Ga6TeSe3S2, sheet by HSE06@PBE (remark: doubtful) → ionization energy 6.38 eV
P, sheet, +1.6% biaxial strain in its plane by revPBE → ionization energy 5.06 eV
BiGaS3, sheet by TPSS → ionization energy 6.07 eV
GeBi2Te4, sheet, -0.5% in-plane uniaxial strain perpendicular to the shortest lattice vector by revPBE (remark: doubtful) → ionization energy 4.59 eV
ordered TiS0.5Se1.5, sheet, using the Sn2SSe3 cell parameters by GGA-PBEsol → ionization energy 5.99 eV
CuAlTe2, sheet, +3% uniaxial strain in its plane, at right angles to a shortest lattice vector by GGA-PBEsol → ionization energy 4.51 eV
W2SnS5Se, sheet by LDA (remark: doubtful) → ionization energy 5.79 eV
W2S3Se, sheet, +1% uniaxial strain in its plane, at right angles to a shortest lattice vector, other dimensions held by HSE06 (remark: doubtful) → ionization energy 5.73 eV
Bi2Ga4Se6Te3, sheet, using the Bi2Sb4Se6Te3 cell parameters by GGA-PBE → ionization energy 5.62 eV
SnSe2, sheet by LDA → ionization energy 6.10 eV
Bi2SbAsSe3Te3, sheet, under an in-plane biaxial strain of -1% by GGA-PBE (remark: doubtful) → ionization energy 5.35 eV
BiCl3, sheet, -1.6% in-plane uniaxial strain perpendicular to the shortest lattice vector by GGA-PBE → ionization energy 7.78 eV
GeSb2Se2Te2, sheet by HSE06@PBE (remark: doubtful) → ionization energy 6.15 eV
SbNbC2, sheet by LDA+U (remark: doubtful) → ionization energy 6.11 eV
SrBi2Te4, sheet by GGA-PBEsol → ionization energy 5.64 eV
ordered Cd0.5Zn0.5F2, sheet, ε = +3.6% along the shortest lattice translation, zero transverse strain by LAK → ionization energy 9.09 eV